{"compound": "bare cubic TaN(100), distorted", "system": "Cl atom (bonded to Ta of the surface) of reacted SiH3Cl (split into SiH2 (on N and Ta), H (on Ta) and Cl (on Ta)), coverage 0.65 per nm²", "method": "PBEsol ΔSCF on r2SCAN+rVV10 geometries", "remark": "its lab check passed, but had no case like this; the thin slab distorts; the surface is metastable, as it has a lower form; the slab is probably too thin, so it may be 0.4 eV off; other products may be lower", "binding energy of the Cl 2p3/2 photoemission line (zero at the Fermi level, calibrated using one measured line) [eV]": 198.42}
{"compound": "amorphous In-Ga-Zn oxide (In:Ga:Zn = 1:3:6)", "system": "Ga atom (bonded to 4 O; 3.87 Å from the defect) at an O vacancy with one H 2.5 Å away (charge -1; as H on metal; the missing O was bonded to 1 Ga and 2 Zn; the metals nearest to the vacant site are Zn at 1.3 Å, Ga at 1.7 Å, Ga at 2.8 Å, Zn at 2.9 Å and Zn at 3.4 Å)", "method": "DFT-r2SCAN", "remark": "not checked against measurements; a learned potential made the glass; metals trap two of the electrons, and in HSE06 such forms are almost never as stable as charge +1; without the cell's charged background, about 0.2 eV higher per unit of positive charge; with the core hole its sign may differ", "Ga 1s XPS binding energy shift (initial-state approximation) referenced to the mean of all Ga sites in the defect-free film [eV]": 0.26, "initial-state contribution to the Ga 1s binding energy shift, referenced to the same atom with no defect present [eV]": -0.09}
{"compound": "luzonite Ga3AlAs4", "space_group": "P-43m", "system": "Rh on Al's site, an ordered alloy", "method": "r2SCAN with HSE06 band edges", "remark": "a lower state may be missing; a charge may not be stable; unreliable, as a larger cell changes the relaxation energy greatly", "relaxation energy E_rel (electron capture, initial charge +1) [eV]": 0.21, "mean energy of the phonons coupled to electron capture by a center of charge +1 [meV]": 19}
{"compound": "monoclinic HfO2", "space_group": "P21/c", "system": "Sc on Hf's site next to Sc on Hf's site, charge -1, spin 1/2, about C1 symmetry, nucleus: O with 3 Hf at 2.04 to 2.18 Å, 2.71 Å from the atom with the most spin", "method": "r2SCAN on HSE06 geometries", "remark": "this charge is never the stable one", "integrated spin magnetization in the atom's Voronoi volume [electrons]": 0.063}
{"compound": "rutile TiO2", "space_group": "P42/mnm", "system": "Co on Ti's site, charge +1, spin 1, about C1 symmetry, nucleus: O with 3 Ti at 1.87 to 2.01 Å, 2.79 Å from the atom with the most spin", "method": "r2SCAN on HSE06 geometries", "remark": "this charge is never the stable one", "CQ(¹⁷O) [MHz]": -1.58, "integrated spin magnetization in the atom's Voronoi volume [electrons]": 0.019}
{"compound": "amorphous In-Zn-O with In:Zn = 1:1", "system": "O atom (bonded to 2 In and 2 Zn; 3.02 Å from the defect) at an O vacancy with one H 4.2 Å away (charge +1; as H on metal; the missing O was bonded to 3 In and 1 Zn; the metals nearest to the vacant site are In at 2.0 Å, In at 2.3 Å, In at 2.5 Å, Zn at 2.6 Å and Zn at 2.6 Å)", "method": "DFT-r2SCAN", "remark": "such values missed their lab check; a learned potential made the glass", "C_Q (e²qQ/h) of ¹⁷O [MHz]": -2.12, "electric field gradient asymmetry parameter": 0.77}
{"compound": "Cu", "space_group": "Fm-3m", "system": "cleavage through a sheet of Ag on Cu sites in the (111) plane, 9.04 Ag per nm² or 1 per 2 primitive cells of the plane, neutral cell, cut between atomic planes 2.06 Å apart", "method": "DFT-r2SCAN", "remark": "not checked against measurements", "relaxed work of separation W_sep (both surfaces combined) [J/m2]": 2.42}
{"compound": "α-cristobalite SiO2(101) slab with 4.9 single Si–OH groups per square nanometer of surface", "system": "reaction O-B(NMe2)2* + H2O → O-B(NMe2)(OH)* + HNMe2 (co-reactant's ligand exchange; following O-H* + B(NMe2)3 → O-B(NMe2)2* + HNMe2; the grafted B is bonded to one O of the surface), 1.63 nm² cell", "method": "transition-state theory on HSE06-D3(BJ)//r2SCAN+rVV10 with a CCSD(T) cluster correction", "remark": "r2SCAN+rVV10 missed its lab check on barriers; a lower path may exist", "lg(r/s⁻¹) per vacant site for reaction from the gas phase at 100 °C and 1 Torr": -2.8, "lg(r/s⁻¹) per vacant site for reaction from the gas phase at 200 °C and 1 Torr": -1.8, "lg(r/s⁻¹) per vacant site for reaction from the gas phase at 300 °C and 1 Torr": -1.2, "lg(r/s⁻¹) per vacant site for reaction from the gas phase at 400 °C and 1 Torr": -0.8, "log10 k for the surface reaction of the adsorbed reactant (k in s⁻¹, 100 °C)": -0.7, "log10 k for the surface reaction of the adsorbed reactant (k in s⁻¹, 200 °C)": 2.1}
{"compound": "an N vacancy with added H near the interface of Si2N2O on Si(001)", "system": "0.2 Å into the Si from interface 1", "method": "HISS", "remark": "one site in one model; the defect moves or rebonds away from this site; not checked against measurements", "binding energy Eb referenced to an isolated H atom, positive for a bound state, with the defect charge unchanged at +1 [eV]": 2.03}
{"compound": "monoclinic ZrO2", "space_group": "P21/c", "system": "N on O's site next to Si on Zr's site, in its lowest form at each charge", "method": "DFT-HSE06", "remark": "the supercell may bias an open shell's anisotropy; its two charges lie on unlike sites or axes; not checked against measurements", "defect level E(+2/-1) − Ev, hydrostatic strain with ΔV/V₀ = +1.5% [eV]": 2.295, "thermodynamic transition level ε(+2/-1) relative to the valence band maximum under -2% biaxial strain in the (001) plane [eV]": 2.322, "ε(+2/-1) − E_VBM under [100] uniaxial stress at -1% strain [eV]": 2.306}
{"compound": "H interstitial adjacent to the As-terminated GaAs(001)/Al2O3 interface", "system": "2.4 Å into the GaAs from interface 2, the lower As-terminated (001) face of GaAs against Al2O3, bonded to 1 As at charge +1, bonded to 1 Ga at charge -1", "method": "DFT-HSE06", "remark": "one site in one model; one charge is only metastable; its depth differs with its charge; this method missed its lab check; includes rebonding", "optical (vertical) defect level for charge 0 → +1, referenced to the valence band edge of GaAs [eV]": 0.39, "relaxation energy after the vertical transition from charge 0 to +1 [eV]": 1.75, "ΔQ (+1/0) [amu^½ Å]": 11.9}
{"compound": "amorphous In-Ga-Zn-O (In:Ga:Zn = 3:2:1)", "system": "Zn atom (bonded to 4 O; to 5 O without the defect; 2.17 Å from the defect) at an O vacancy (charge +2; the missing O was bonded to 2 In, 1 Ga and 1 Zn; nearest metals Ga at 2.0 Å, In at 2.1 Å, Zn at 2.2 Å, In at 2.2 Å and In at 3.4 Å)", "method": "LAK on r2SCAN geometries", "remark": "such values missed their lab check; a learned potential made the glass", "C_Q(⁶⁷Zn) [MHz]": 14.3}